Calculated properties

r2SCAN+U predicts that bismuth nickel oxide (BiNiO3) in No. 2 has a maximum phonon frequency of 582 cm^-1, a highest LO phonon frequency at Γ of 576 cm^-1, a mean phonon frequency of 306 cm^-1, a Debye temperature ΘD based on the mean phonon frequency ⟨ω⟩ of 587 K, a largest gap in the vibrational density of states (VDOS) of 0 cm^-1 and a zero-point energy of 56.9 meV/atom. r2SCAN meta-GGA gives GaY2SbO7 in No. 74 a maximum phonon frequency of 797 cm^-1, a mean phonon frequency of 361 cm^-1, a Debye temperature ΘD based on the mean phonon frequency ⟨ω⟩ of 693 K, a largest gap in the vibrational density of states (VDOS) of 10 cm^-1, a zero-point energy of 67.1 meV/atom and a constant-volume specific heat (Cv, 298 K) of 0.435 J/(g K).